Compound & Symmetry & Case & Theory & Density of states within about 0.2 eV of the Fermi level [states/eV per atom] \\
\hline
ordered Sr$_{0.5}$Ca$_{1.5}$Li & P4mm, #99 & using the SrCa$_{3}$Zn$_{2}$ cell parameters & PBEsol+SOC & 1.026 \\